Formula	Case	Method	Remark	Result
α-cristobalite SiO2(101) with 4.9 single silanols per nm²	reaction Al-O-H* + Sn(NMe2)4 → Al-O-Sn(NMe2)3* + HNMe2 (next cycle's ligand exchange; following O-H* + AlMe3 → O-AlMe2* + CH4 and then O-AlMe2* + H2O → O-AlMe(OH)* + CH4 and then O-AlMe(OH)* + H2O → O-Al(OH)2* + CH4; the grafted Al is bonded to one O and one OH of the surface), 1.63 nm² cell	r2SCAN+rVV10	not checked against measurements; includes a rearrangement of the surface; the starting surface has a lower form	adsorption energy prior to reaction (negative values indicate binding) -1.63 eV
Si(111) with one Cl on each top Si atom	etch step (*Si)3SiCl + Br(g) → (*Si)2SiBrCl + *Si• (Br• breaking the Si-Si back bond), 1.15 nm² cell	RPBE//r2SCAN+rVV10	not checked against measurements; without the halogen atom's spin-orbit coupling	pre-reaction adsorption energy, negative for a bound state -0.04 eV; energy of reaction, separated reactants to product 1.27 eV
Ge(001)-(2×1)-Cl surface	reaction SiH2(g) + Cl* → SiH2Cl* (insertion in a surface bond) at a surface Ge atom, 2.56 nm² cell	RPBE//r2SCAN+rVV10	not checked against measurements; a structure isn't fully relaxed	adsorption energy prior to reaction, negative for binding -0.49 eV